Computed values

With r²SCAN+rVV10, we obtain for Zn2GaGeSiAs5 (space group C2221) a bulk modulus B0 of 76 GPa.